Calculated properties

r2SCAN+rVV10 gives S-covered Ir(100) at a coverage of 13.6 S atoms/nm², starting from the clean surface (1.18 nm² cell) (remark: a rebuilt layer, which a real surface needn't reach) an initial mean Bader charge on lifted surface Ir with 4 bonds to added S of -0.06 e, a post-modification mean Bader charge, lifted surface Ir bonded to 4 added S of 0.39 e, a mean length before the modification step of the back bonds to iridium that remain intact, at a lifted surface iridium atom bonded to 4 of the added sulfur atoms of 2.711 Å and a mean Ir–Ir back-bond length after modification (intact bonds, lifted surface Ir bound to 4 added S) of 2.864 Å.